Calculated properties

Task: estimate the DFT-r2SCAN result for a (01-12) slab of hexagonal Sc (scandium) (P6₃/mmc) (15.4 Å thick slab, relaxed (1×1) surface, cleaved between atomic layers 1.29 Å apart, Sc atom 2.31 Å below the topmost atom) (remark: a lower, probably false magnetic state was set aside).
Answer: outward displacement from the bulk site 0.07 Å, lateral displacement from the bulk site 0.01 Å and shortest Sc-Sc distance 3.103 Å

Q: What does DFT-r2SCAN give for a (111) slab of tetragonal WSi₂ (tungsten disilicide) (I4/mmm) (C11b, 16.3 Å slab model, p(1×1), relaxed, layer spacing d = 0.37 Å at the cleavage plane, both terminations Si, W lying 0.67 Å under the highest surface atom)?
A: The outward displacement from the bulk site is -0.11 Å, the lateral displacement from the bulk site is 0.05 Å, the Bader charge is 0.16 e and the shortest W-Si distance is 2.447 Å.

Task: estimate the DFT-r2SCAN result for the (001) surface of PdSi (Pnma) (MnP-type structure, axes b < a < c, 18.4 Å slab, relaxed in the 1×1 cell, cut between atomic planes 0.89 Å apart, with Si outermost on both sides, for the Pd atom 0.72 Å below the outermost atom).
Answer: outward displacement from the bulk site -0.10 Å, lateral displacement from the bulk site 0.07 Å, Bader charge -0.75 e and shortest Pd-Si distance 2.417 Å

Q: What does DFT-r2SCAN give for the (210) surface of ZrN (Fm-3m) (15.4 Å slab, relaxed in the 1×1 cell, cut between atomic planes 1.03 Å apart, with Zr and N outermost on both sides, for the outermost N atom) (remark: r2SCAN probably overstates the clean faces' magnetism)?
A: The outward displacement from the bulk site is -0.04 Å, the lateral displacement from the bulk site is 0.10 Å, the Bader charge is -1.82 e and the shortest N-Zr distance is 2.155 Å.

Task: estimate the DFT-r2SCAN result for a (110) slab of cubic AlSb (aluminum antimonide) (F-43m) (19.7 Å thick slab, relaxed (1×1) surface cell, cleaved between planes 2.18 Å apart, both surfaces terminated by Al and Sb, Sb atom 2.46 Å below the topmost atom).
Answer: outward displacement from the bulk site -0.03 Å, lateral displacement from the bulk site 0.03 Å, Bader charge -1.74 e and shortest Sb-Al distance 2.637 Å

Q: What does DFT-r2SCAN give for the (001) surface of CuAl2 (I4/mcm) (C16 structure, 16.8 Å slab, relaxed in the 1×1 cell, cut between atomic planes 1.20 Å apart, with Cu outermost on one side and Al on the other, on the side cut with Al outermost, for the Al atom 2.22 Å below the outermost atom)?
A: The outward displacement from the bulk site is -0.06 Å, the lateral displacement from the bulk site is 0.01 Å, the Bader charge is 1.03 e and the shortest Al-Cu distance is 2.538 Å.